1. tetragonal VGe2 (I4/mmm): SCAN (remark: doubtful: it includes the strain energy of another functional's geometry) ΔE_f -0.2 eV atom⁻¹
2. orthorhombic Fe5Mn4Si3 (Imm2): HISS calculated band gap 0.0 eV
3. rhombohedral Ni3Co3Ru2Ta2Ti2 (R3m): DFT (PBEsol) DOS within ~0.4 eV of E_F 1.322 states/eV per atom
4. trigonal Rh8HfAl3 (P3m1): hybrid DFT (HSE06) calculated band gap 0.0 eV
5. orthorhombic MnTa5 (Cmmm): SevenNet-l3i5 (machine-learned potential) average volume per atom 17 Å³ per atom
6. Ga6AlN6As (R3m), at 2 GPa: DFT (r2SCAN) DOS within ~0.4 eV of E_F 0.122 states/eV per atom
7. tetragonal AgAu2Sb (P4/mmm): rMS-RPBEl mean Fermi velocity ⟨v_F⟩ 9.643 10⁵ m/s
8. AlB2-type MnB2 (P6/mmm), +2.25% shear strain between [1-100] and [0001]: HISS magnetic moment per atom 0.0 Bohr magnetons per atom; vs experiment: unstrained MnB2 (AlB2 type, P6/mmm): saturation moment per atom 0.0833 μB (bulk magnetic measurements)